DFT results

r2SCAN gives the Pb2GeTa4O13(100) surface [P1] an E_surf of 0.91 J m-2.

Boltzmann equation in r²SCAN predicts that CaTa2O4 [Pbcm] (temperature: 300) has a Tr(κL)/3 (r2SCAN, T = 300 K) of 34.8 W/(m K), a κ_lat along the lowest-conductivity axis (T = 300 K, BTE, r²SCAN) of 11.03 W/(m K), a lattice thermal conductivity anisotropy ratio κ_max/κ_min at 300 K (BTE, r2SCAN) of 4.27, an average frequency-normalised phonon linewidth at 300 K (Boltzmann transport, r2SCAN) of 0.55 % and a proportion of κL due to wave-like phonon tunnelling at 300 K (Boltzmann equation, r2SCAN) of 0.75 %.

r2SCAN gives Li2O2 [C2/m] a crystallographic density Dx of 2.17 g/cm3 and a cohesive energy Ec of 3.71 eV per atom. Measurements on Li2O2 (P63/mmc) find a density of 2.31 g/cm³.

HSE06 with spin-orbit coupling where it matters, averaged at 300 K, over all directions gives Cd3BeSe4 [P-43m] a HSE06 mean hole effective mass mh* of 1.18 m_0.

r2SCAN gives In2PbSnBi2 [P-6m2] a V/N of 30.0 A^3/atom.

r²SCAN+rVV10 gives ZrSe2 [Fd-3m] a net magnetic moment μ of 0.00 Bohr magnetons per atom.

phonons alone in r²SCAN, at 300 K gives Zr7Al4C10 [P-3m1] (spin-orbit: if heavy) a resistivity due to electron-phonon scattering at 300 K of 34.84 uOhm cm and an electron mean free path λ at 300 K (r2SCAN, with any SOC correction) of 13.7 nm.

r2SCAN predicts that Si2P2S [Imm2] has a V/N of 20.4 A^3/atom.